DFT results

Formula & Space group & Functional & Formation enthalpy [eV/atom] \\
\hline
KB6 & Pm-3m & r²SCAN & -0.1 \\
Na2BaO & P4/nmm & r²SCAN & -1.4 \\
Cs$_{2}$KScB$_{2}$O$_{6}$ & P2$_{1}$ & r²SCAN & -2.7 \\
FePrOS$_{2}$ & Pbcm & r²SCAN & -1.9 \\
HgCuZr$_{2}$Hf$_{2}$ & P4/mmm & r²SCAN & -0.2 \\
MnNb & Pm$\bar{3}$m & r²SCAN & 0.0 \\
MgPtO3 & C2/m & r²SCAN & -1.5 \\
Co$_{2}$Fe$_{9}$VSi$_{4}$ & Cmmm & r²SCAN & -0.3 \\
W$_{2}$Ta$_{3}$B$_{12}$ & P6/mmm & r²SCAN & -0.5 \\
PbGeTeSe & R3m & r²SCAN+rVV10 & -0.3 \\
Pb$_{3}$CaSe$_{3}$S & Pm$\bar{3}$m & r²SCAN+rVV10 & -1.1 \\
WBSe3 & R-3m & r²SCAN+rVV10 & -0.5 \\